Computed values

Crystal & Space group & Functional & Lowest q = 0 optical phonon frequency ν_opt (minus sign if imaginary) [cm-1] \\
\hline
TiNH & No. 216 & PET-OMat-S (machine-learned potential) & 331.0 \\